Computed values

Q: What does RPBE give for Si diffusion along the Σ9 (114)[1-10] symmetric tilt grain boundary in fcc Rh (remark: the same calculation in r2SCAN missed its lab check)?
A: The E(substitutional Si) − E(most stable Si state there) is 0.00 eV, the energy of the Si–vacancy pair on the Rh lattice sites above the Si ground-state configuration there is 0.88 eV and the relative energy of the Si interstitial or interstitialcy, referenced to the most stable Si state there is 1.38 eV.